{"compound": "Hf3NbZn4", "space_group": "No. 123", "method": "DFT (r2SCAN)", "nearest neighbours (Nb–Zn) [Å]": 2.77, "nearest neighbours (Hf–Zn) [Å]": 2.83}